With rev-vdW-DF2, we obtain for a 6-layer stack of InSe in AbbA BccB CaaC AbbA BccB CaaC stacking (stacking sequence read from the bottom up, capital letters denote anions) (remark: not checked against measurements) an in-plane lattice constant held at the single-layer value of 4.035 Å, an interlayer adhesion energy per interface of 15.87 meV/Å^2, an electrostatic potential of the top vacuum region relative to the bottom one of -26.9 mV and an out-of-plane 2D polarisation (positive upwards) of -0.238 pC/m.
Calculations on the reaction B(CH3)3(g) → B(CH3)2* + CH3* (dissociative adsorption) at the two atoms of one dimer (bare Si and bare Si) on 2×1-reconstructed Si(001) with all other surface sites terminated by H (simulation cell of area 2.36 nm²) with rev-vdW-DF2//r2SCAN+rVV10 (remark: r2SCAN+rVV10 missed its lab check on barriers) yield an energy barrier relative to the adsorbed reactants of 0.12 eV, a TS energy relative to isolated reactants of -0.36 eV, an energy barrier in the reverse direction of 1.71 eV and an overall barrier height, max(Ej − Ei) over all states i and later states j of 0.12 eV.